DFT results

WMo2Ge6 (C2/m), neutral Mo_Ge defect (next to 5 Ge and 5 Mo), 27-atom supercell, referenced to the pure elements; PET-OMAD-S (machine-learned potential); formation energy E_f 2.0 eV
ordered AlAs0.5Sb0.5 (P-4m2), neutral V_As defect, 32-atom supercell, referenced to the pure elements; DFT (PBEsol); formation energy E_f 3.6 eV
In2GaAlO6 (P-6m2), neutral In_i defect, 30-atom supercell, referenced to the pure elements; PBEsol+D3(BJ) (remark: doubtful: it includes the strain energy of another functional's geometry); formation energy E_f 4.6 eV
C15 TaV2, neutral Vac_V defect, vanadium-rich, 24 atoms/cell; r2SCAN+SOC (remark: doubtful: it includes the strain energy of another functional's geometry); formation energy E_f 2.9 eV
ordered Sn0.25Si0.75 (Cmcm), neutral F_i defect, silicon-rich, 32 atoms/cell; DFT (PBEsol); formation energy E_f -2.1 eV
Ge6SeTe5 (Cm), neutral Ge-on-Te antisite (site 3 of 5), 36-atom cell, from the pure elements; DFT (PBEsol); formation energy E_f 1.2 eV
Pt8Ge3Si5 (Cm), neutral Ge-on-Si antisite (next to 1 Ge, 6 Pt and 1 Si), 32-atom cell, from the pure elements; DFT (r2SCAN); formation energy E_f 0.4 eV
In2Ga2P3As (R3m), neutral P_As defect, 32-atom supercell, referenced to the pure elements; DFT (PBEsol); formation energy E_f -0.2 eV
Ti2ZrCN2 (I4mm), neutral V_Ti defect (next to 4 C and 2 N), 30-atom supercell, referenced to the pure elements; PET-MAD-S 1.6 (machine-learned potential); formation energy E_f 5.6 eV
Zr3NbC4 (R-3m), neutral C vacancy (next to 3 Nb and 3 Zr), 32-atom cell, from the pure elements; PET-OMAD-S (machine-learned potential); formation energy E_f 1.2 eV
Sc8InGaAl2N12 (P-1), neutral V_Sc defect (site 1 of 4), 24-atom supercell, referenced to the pure elements; DFT (r2SCAN); formation energy E_f 9.7 eV
Zr4CoAu (I422), neutral Zr_Co defect, 24-atom supercell, referenced to the pure elements; DFT (PBE); formation energy E_f 1.4 eV
Al3N2As (Imm2), neutral V_As defect, 30-atom supercell, referenced to the pure elements; r2SCAN+SOC (remark: doubtful: it includes the strain energy of another functional's geometry); formation energy E_f 1.5 eV
ordered Sn0.25Ge0.75 (P-4m2), neutral Li_i defect, tin-rich, 32 atoms/cell; DFT (PBE); formation energy E_f -0.2 eV
BAlSb2 (R3m), neutral V_Al defect, 28-atom supercell, referenced to the pure elements; DFT (r2SCAN); formation energy E_f 1.1 eV
ScInO3 (R32), neutral In_i defect, 40-atom supercell, referenced to the pure elements; DFT (LDA) (remark: doubtful: it includes the strain energy of another functional's geometry); formation energy E_f 5.4 eV
ordered InAs0.75Sb0.25 (Cm), neutral H_i defect, 32-atom supercell, referenced to the pure elements; r2SCAN+D3(BJ)+SOC (remark: doubtful: it includes the strain energy of another functional's geometry); formation energy E_f 1.4 eV
Ta3V3B4 (P2/m), neutral Vac_B defect (site 1 of 2), 30-atom supercell, referenced to the pure elements; DFT (PBEsol); formation energy E_f 3.1 eV
SiO2 (C2), neutral O vacancy (site 4 of 5), 36-atom cell, O-rich; DFT (PBE) (remark: doubtful: it includes the strain energy of another functional's geometry); formation energy E_f 5.2 eV
In2AlP2Sb (Imm2), neutral Al vacancy, 30-atom cell, from the pure elements; AM05 (remark: doubtful: it includes the strain energy of another functional's geometry); formation energy E_f 2.5 eV
Sc2BC2 (I4/mmm), neutral He_i defect, 25-atom supercell, referenced to the pure elements; DFT (PBEsol); formation energy E_f 2.0 eV
In2Ga2Se3Te (P3m1), neutral In_Ga defect (next to 1 In and 3 Se), 32-atom supercell, referenced to the pure elements; PBE+D3(BJ); formation energy E_f 0.0 eV
PbSnO3 (R3c), neutral Sn_Pb defect, 30-atom supercell, referenced to the pure elements; revPBE+D3(BJ) (remark: doubtful: it includes the strain energy of another functional's geometry); formation energy E_f 0.3 eV
ordered Hf0.25Zr0.75N (I4/mmm), neutral C_i defect, 32-atom supercell, referenced to the pure elements; PET-OMat-S (machine-learned potential); formation energy E_f 4.2 eV
ordered Sn0.375Ge0.375Si0.25 (P3m1), neutral Sn_Si defect (next to 1 Ge and 3 Sn), 32-atom supercell, referenced to the pure elements; DFT (PBE); formation energy E_f 0.2 eV
LiAlSn2O6 (R3), neutral Li_Sn defect (site 1 of 2), 40-atom supercell, referenced to the pure elements; DFT (PBEsol); formation energy E_f 5.8 eV
antifluorite K2PtCl6 (Fm-3m), neutral V_Cl defect, 36-atom supercell, referenced to the pure elements; DFT (PBE) (remark: doubtful: it includes the strain energy of another functional's geometry); formation energy E_f 1.6 eV
PtPdGeSi (Pmn21), neutral V_Pd defect, 32-atom supercell, referenced to the pure elements; PET-OMAD-S (machine-learned potential); formation energy E_f 1.6 eV
Ta2VB6 (R-3m), neutral B_i defect, 36-atom supercell, referenced to the pure elements; MACE-MPA-0 (machine-learned potential); formation energy E_f 4.9 eV
GeSi11 (P3m1), neutral V_Si defect (site 9 of 11), silicon-rich, 36 atoms/cell; DFT (r2SCAN) (remark: doubtful: it includes the strain energy of another functional's geometry); formation energy E_f 4.2 eV
Hf3Ge2 (P4/mbm), neutral V_Ge defect, germanium-rich, 30 atoms/cell; DFT (PBEsol); formation energy E_f 3.5 eV
Ti2CdPb (I4/mmm), neutral Cd_i defect, 32-atom supercell, referenced to the pure elements; DFT (PBE); formation energy E_f 3.8 eV